Calculated properties

rev-vdW-DF2 run on hydroxylated (-111) surface of monoclinic HfO2 with 2.3 terminal OH/nm² and 2.3 bridging OH/nm², band of the antisymmetric C-H stretch of CH3 bonded to C (2 modes per cell) at the reacting site after the step O-H* + ZnEt2 → O-ZnEt* + C2H6, 1.3 nm² cell (remark: such values missed their lab check in r2SCAN+rVV10; the product may have lower forms) finished: intensity-weighted band center in the harmonic approximation = 2959 1/cm